Computed values

Calculations on the etch reaction ZnF2(s) + CF3COOH(g) → ZnF(CF3COO)(g) + HF(g) of bulk crystalline ZnF2 [P42/mnm] with HSE06-D3(BJ)//r²SCAN+rVV10 (remark: only r2SCAN+rVV10 has a lab check's verdict) yield an overall reaction energy per atom removed of 2.44 eV.
Calculations on the reaction Zr* + 4 F* + 3 SiBr4(g) → Zr vacancy + ZrFBr3(g) + 3 SiFBr3(g) at a top Zr atom (originally bonded to 6 F) on amorphous ZrF4 (1.39 nm² cell) with RPBE//r²SCAN+rVV10 (remark: r2SCAN+rVV10 missed its lab check on which materials etch; one site of one small amorphous model) yield an overall reaction energy per atom removed of 0.67 eV.
With rev-vdW-DF2//r²SCAN+rVV10, we obtain for the reaction Hf* + 4 F* + 4 SiI4(g) → Hf vacancy + HfI4(g) + 4 SiFI3(g) at a top Hf atom (originally bonded to 6 F) on amorphous HfOF2 (1.39 nm² cell) (remark: r2SCAN+rVV10 missed its lab check on which materials etch; one site of one small amorphous model) an overall reaction energy per atom removed of 1.68 eV.
Calculations on the reaction Sc* + 3 F* + 2 Hdmae(g) → Sc vacancy + ScF(dmae)2(g) + 2 HF(g) (dmae = 2-dimethylaminoethoxide) at a top Sc atom (originally bonded to 5 F) on 5-fold site on the ScF3(100) surface (1.62 nm² cell) with RPBE//r²SCAN+rVV10 (remark: r2SCAN+rVV10 missed its lab check on which materials etch; includes a rearrangement of the surface; the vacancy's form may be peculiar to r2SCAN+rVV10) yield an overall reaction energy per atom removed of 4.80 eV.
Calculations on the reaction Sn* + 4 F* + 4 SiH4(g) → Sn vacancy + SnH4(g) + 4 SiH3F(g) at a top Sn atom (originally bonded to 6 F) on SnF4 (001) surface (1.65 nm² cell) with RPBE//r²SCAN+rVV10 (remark: r2SCAN+rVV10 missed its lab check on which materials etch) yield an overall reaction energy per atom removed of -1.23 eV.
Calculations on the reaction La* + 3 Cl* + 2 H2(g) → La vacancy + LaH2Cl(g) + 2 HCl(g) at a top La atom (originally bonded to 8 Cl) on LaCl3(10-10) (1.96 nm² cell) with ωB97M-V//r²SCAN+rVV10 (remark: r2SCAN+rVV10 missed its lab check on which materials etch) yield an overall reaction energy per atom removed of 10.23 eV.
Calculations on the reaction Zr* + 4 F* + 3 iPrOH(g) → Zr vacancy + ZrF(OiPr)3(g) + 3 HF(g) at a top Zr atom (originally bonded to 6 F; already out on the surface, 6.4 Å from its lattice site) on fluorinated m-ZrO2(-111), F areal density 18.0 × 10¹⁴ cm⁻² (in a rebuilt form of the surface, 1.33 nm² cell) with r²SCAN+rVV10 (remark: this method missed its lab check on which materials etch; the surface has many rebuilt forms, and lower ones may exist; the surface is metastable, as it has a lower form) yield an overall reaction energy per atom removed of 3.79 eV.
Calculations on the etch reaction 1/2 Al2O3(s) + 3 HCl(g) + CH3CN(g) → AlCl3(CH3CN)(g) + 1.5 H2O(g) of bulk Al2O3 [R-3c] with rev-vdW-DF2//r²SCAN+rVV10 (remark: only r2SCAN+rVV10 has a lab check's verdict) yield an overall reaction energy per atom removed of 0.16 eV.
Calculations on the etch reaction Mo(s) + 2 CO(g) → Mo(CO)2(g) of solid molybdenum [Im-3m] with RPBE//r²SCAN+rVV10 (remark: not checked against measurements) yield an overall reaction energy per atom removed of 2.67 eV.
Calculations on the etch reaction PbF2(s) + 2 H2(g) → PbH2(g) + 2 HF(g) of bulk crystalline PbF2 [Fm-3m] with rev-vdW-DF2//r²SCAN+rVV10 (remark: only r2SCAN+rVV10 has a lab check's verdict) yield an overall reaction energy per atom removed of 4.51 eV.
Calculations on the reaction Ca* + 2 F* + 2 HI(g) → Ca vacancy + CaI2(g) + 2 HF(g) at a top Ca atom (originally bonded to 7 F) on CaF2 (111) surface (1.52 nm² cell) with RPBE//r²SCAN+rVV10 (remark: r2SCAN+rVV10 missed its lab check on which materials etch) yield an overall reaction energy per atom removed of 4.30 eV.
With rev-vdW-DF2//r²SCAN+rVV10, we obtain for the reaction Ti* + 4 CH3COOH(g) → Ti vacancy holding 4 H + Ti(CH3COO)4(g) at a top Ti atom (originally bonded to 5 O) on bare anatase TiO2 (101) slab (1.55 nm² cell) (remark: r2SCAN+rVV10 missed its lab check on which materials etch; the last uptake includes an O atom's return to its site) an overall reaction energy per atom removed of -0.91 eV.
With RPBE//r²SCAN+rVV10, we obtain for the reaction La* + 3 HCl(g) + CO(g) → La vacancy holding 3 H + LaCl3(CO)(g) at a top La atom (originally bonded to 6 O) on unfunctionalized hexagonal La2O3(0001) (1.20 nm² cell) (remark: not checked against measurements) an overall reaction energy per atom removed of -1.99 eV.
With rev-vdW-DF2//r²SCAN+rVV10, we obtain for the etch reaction MnCl2(s) + HNMe2(g) → MnCl(NMe2)(g) + HCl(g) of bulk MnCl2 [R-3m] (remark: only r2SCAN+rVV10 has a lab check's verdict) an overall reaction energy per atom removed of 3.03 eV.
With RPBE//r²SCAN+rVV10, we obtain for the reaction Hf* + 4 F* + CO(g) → HfF4(CO)(g) at the added Hf atom (originally bonded to 6 F) on HfF4(100) with a single HfF4 unit added (1.52 nm² cell) (remark: not checked against measurements) an overall reaction energy per atom removed of -0.24 eV.
With RPBE//r²SCAN+rVV10, we obtain for the reaction Ga* + 3 F* + HCOOH(g) → Ga vacancy + GaF2(HCOO)(g) + HF(g) at a top Ga atom (originally bonded to 6 F) on GaF3(01-12) (6-fold coordinated site) (2.01 nm² cell) (remark: r2SCAN+rVV10 missed its lab check on which materials etch) an overall reaction energy per atom removed of 1.80 eV.